## In6P5As in P1, No. 1, sulfur substitutional on phosphorus (SP) (site 4 of 5), substitution level 1/10
PET-MAD-S 1.6+D3(BJ) (machine-learned potential) results
substitution energy: -0.56 eV

## InGaNSb in R3m, No. 160, silicon substitutional on gallium (SiGa), substitution level 1/7
MACE-MPA-0 (machine-learned potential) results
substitution energy: -0.19 eV

## Pt2Pd2GeSi in Cm, No. 8, zinc substitutional on silicon (ZnSi) (next to 4 Pd and 4 Pt), substitution level 1/6
r2SCAN meta-GGA results
remark: doubtful: it includes the strain energy of another functional's geometry
substitution energy: 0.93 eV

## α-Ta2C in P-3m1, Mo substituting for Ta, 1 in 18
DFT (PBE) results
remark: doubtful: it includes the strain energy of another functional's geometry
substitution energy: 0.79 eV

## ordered Sn0.75Ge0.25O2 in Immm, No. 71, antimony substitutional on tin (SbSn) (site 2 of 2), substitution level 1/6
DFT-LDA results
remark: doubtful: it includes the strain energy of another functional's geometry
substitution energy: 1.65 eV

## LT-TiPtGe, iridium substitutional on platinum (IrPt), substitution level 1/8
r2SCAN meta-GGA results
remark: doubtful: it includes the strain energy of another functional's geometry
substitution energy: 0.61 eV

## Ti2ReRu in Fm-3m, V substituting for Re, 1 in 8
PET-OMat-S (machine-learned potential) results
substitution energy: 0.80 eV

## antifluorite potassium hexabromoplatinate(IV), sulfur substitutional on bromine (SBr), substitution level 1/24
DFT (PBE) results
remark: doubtful: it includes the strain energy of another functional's geometry
substitution energy: 1.91 eV

## RhIrO4 in Cmmm, No. 65, iron substitutional on rhodium (FeRh), substitution level 1/4
DFT (PBEsol) results
substitution energy: -1.12 eV

## Nb in Im-3m, V substituting for Nb, 1 in 32
PET-OMat-S (machine-learned potential) results
substitution energy: 0.28 eV

## TaNb5N6 in Cm, Mo substituting for Nb (site 1 of 5), 1 in 15
DFT (PBEsol) results
substitution energy: 1.82 eV

## Ga3NP2 in P3m1, As substituting for N, 1 in 4
DFT (PBEsol) results
substitution energy: -0.80 eV

## Al7Te10 in R32, Zn substituting for Al (site 3 of 3), 1 in 14
DFT (PBEsol) results
substitution energy: 0.60 eV

## orthorhombic silicon disulfide, tin substitutional on silicon (SnSi), substitution level 1/16
r2SCAN+D3(BJ) results
substitution energy: 1.46 eV

## Ga5AlAs4Sb2 in P1, Cd substituting for Ga (site 3 of 5), 1 in 10
DFT (PBEsol) results
remark: doubtful
substitution energy: 0.93 eV

## TaSnS4, bismuth substitutional on tantalum (BiTa) in a sheet, substitution level 1/6
PET-OMat-S (machine-learned potential) results
substitution energy: 2.39 eV

## Pt3NiAl4 in R3, No. 146, cobalt substitutional on nickel (CoNi), substitution level 1/4
MACE-MPA-0 (machine-learned potential) results
substitution energy: 0.35 eV

## Zn2SSe in P63mc, P substituting for S, 1 in 8
PET-OMat-S+D3(BJ) (machine-learned potential) results
substitution energy: 2.00 eV

## rock-salt ZrC in Fm-3m, W substituting for Zr, 1 in 16
PET-OMat-S (machine-learned potential) results
substitution energy: 1.64 eV

## Ga2AlAs2Sb in Pmn21, No. 31, tin substitutional on antimony (SnSb), substitution level 1/4
PBE+D3(BJ) results
remark: doubtful: it includes the strain energy of another functional's geometry
substitution energy: 0.73 eV

## GST124 in R-3m, No. 166, bismuth substitutional on germanium (BiGe), substitution level 1/4
DFT (PBE) results
substitution energy: -0.37 eV

## aluminum selenide in Cc, No. 9, arsenic substitutional on selenium (AsSe) (site 1 of 3), substitution level 1/18
DFT (PBEsol) results
substitution energy: 1.93 eV

## 3C-SiC in F-43m, In substituting for Si, 1 in 16
DFT (PBEsol) results
substitution energy: 4.26 eV

## Na2BaSi4 in Ima2, No. 46, strontium substitutional on sodium (SrNa) (13-fold site), substitution level 1/8
DFT (PBE) results
substitution energy: -0.45 eV

## ordered GaSe0.75S0.25 in P3m1, No. 156, zinc substitutional on gallium (ZnGa) (site 2 of 4), substitution level 1/16
SevenNet-l3i5+D3(BJ) (machine-learned potential) results
substitution energy: 0.48 eV

## InGa2Al3P6 in Cm, No. 8, zinc substitutional on gallium (ZnGa) (site 2 of 2), substitution level 1/6
SevenNet-l3i5+D3(BJ) (machine-learned potential) results
substitution energy: 0.60 eV

## trigonal tellurium in P3121, No. 152, substitutional bismuth (BiTe), substitution level 1/27
DFT (PBE) results
remark: doubtful: it includes the strain energy of another functional's geometry
substitution energy: -0.16 eV

## Ba2ZrTiO6 in Fm-3m, Sb substituting for Zr, 1 in 4
MACE-MPA-0 (machine-learned potential) results
substitution energy: 6.13 eV

## In4Se3S in P3m1, Cd substituting for In (site 2 of 4), 1 in 16
PET-OMat-S+D3(BJ) (machine-learned potential) results
substitution energy: 0.58 eV

## Fe3Sn in P63/mmc, No. 194, bismuth substitutional on tin (BiSn), substitution level 1/6
DFT (PBEsol) results
substitution energy: 1.36 eV

## ordered Ge0.75Si0.25 in P63mc, No. 186, boron substitutional on germanium (BGe) (next to 1 Ge and 3 Si), -1.6% biaxial strain in the (0001) plane, 1/24 doping
DFT (PBEsol) results
substitution energy: 0.57 eV

## ordered Sr0.25Ca0.75Mg2 in P3m1, No. 156, sodium substitutional on calcium (NaCa) (next to 1 Ca, 12 Mg and 3 Sr), substitution level 1/9
DFT (PBE) results
substitution energy: 0.55 eV